First-principles data

crystal, space group, case, functional, remark, result
Sc4Ag3In, "R-3m, #166", -, r²SCAN, -, net magnetization 0.0 μB/atom
Ti3VMo(112), "P2_1/m, #11", -, r²SCAN, -, E_surf 2.3 J m-2
Ba3In2O6, Pmc21, -, r²SCAN, -, shear modulus G 36 GPa; Young's modulus (Y) 96 GPa
LaNi5In, P63/mmc, -, r²SCAN, -, volume per atom 15 A^3/atom
Hf2(CN2)N2, "P-3m1, #164", -, "the study of doping limits (r²SCAN+rVV10, against HSE06's band edges)", -, n-type doping limit (E_CBM − EF) 0.70 eV; p-type doping limit above the VBM 0.61 eV; larger of the doping-limit offsets EC − E_lim(n) and E_lim(p) − EV 0.70 eV
Sr3AlAs3, "Cmce, #64", -, r²SCAN, another defect is cheaper, lowest antisite pair formation energy 3.40 eV
LuTiTaO6, "P2_1/c, #14", -, r²SCAN, -, ρ_calc 8.03 g/cm³; energy relative to competing phases -3 meV atom⁻¹; atomization energy per atom 7.24 eV/atom
Hf3CuO, Cmcm, (010) surface, r²SCAN, -, electron work function 3.7 eV
La8BiSc7O24, "P-1, #2", -, HSE, -, net magnetization 0.0 μB/atom
Bi2AsTe, R-3m, -, r²SCAN+rVV10, -, B0 62 GPa
YSbS3, "P2_1/c, #14", -, HSE, -, computed VBM–CBM gap 1.9 eV
Zr5N4, "P-3m1, #164", -, r²SCAN, -, B0 220 GPa